Computed values

formula, functional, computed least direct gap [eV]
half-Heusler HfPdSn, r2SCANh, 1.98